{"formula": "MoTa7 (11-20) surface", "sg": "R-3m", "case": "6.9 Å thick film", "xc": "EAM (force field)", "γ_surf [J/m2]": 2.04}
{"formula": "GeTeU (100) surface", "sg": "I4/mmm", "case": "4.1 Å thick film", "xc": "r²SCAN", "remark": "doubtful: it includes the strain energy of another functional's geometry", "γ_surf [J/m2]": 0.67}
{"formula": "Ca2NBr", "sg": "R-3m", "case": "(11-20) surface, 3.7 Å film", "xc": "PBEsol", "γ_surf [J/m2]": 0.64}
{"formula": "BaPtTeO6", "sg": "P312", "case": "(11-20) surface, 7.9 Å film", "xc": "HISS", "remark": "doubtful: it includes the strain energy of another functional's geometry", "γ_surf [J/m2]": 1.54}
{"formula": "In2Ir (101) surface", "sg": "I4/mcm", "case": "10.7 Å thick film", "xc": "mBEEF", "remark": "doubtful: it includes the strain energy of another functional's geometry", "γ_surf [J/m2]": 0.69}
{"formula": "AsGaInN (010) surface", "sg": "Cm", "case": "9.2 Å thick film", "xc": "PBEsol", "γ_surf [J/m2]": 0.28}
{"formula": "Sc3HfCu2", "sg": "P4/mmm", "case": "(110) surface, 9.0 Å film", "xc": "vdW-DF", "remark": "doubtful: it includes the strain energy of another functional's geometry", "γ_surf [J/m2]": 1.40}
{"formula": "Co2IrNi (11-20) surface", "sg": "P-6m2", "case": "5.2 Å thick film", "xc": "PBEsol", "γ_surf [J/m2]": 2.92}
{"formula": "Ag2InMg8 (010) surface", "sg": "Imm2", "case": "14.2 Å thick film", "xc": "HISS", "remark": "doubtful: it includes the strain energy of another functional's geometry", "γ_surf [J/m2]": 0.76}
{"formula": "AsRhTe (100) surface", "sg": "Pca21", "case": "9.2 Å thick film", "xc": "PBEsol", "γ_surf [J/m2]": 1.04}
{"formula": "IrLa3 (100) surface", "sg": "Pnma", "case": "11.0 Å thick film", "xc": "r2SCAN+D3(BJ)", "γ_surf [J/m2]": 1.18}
{"formula": "Y2RuFe3", "sg": "P63/mmc", "case": "(10-10) surface, 4.4 Å film", "xc": "PET-OMat-S (machine-learned potential)", "γ_surf [J/m2]": 1.27}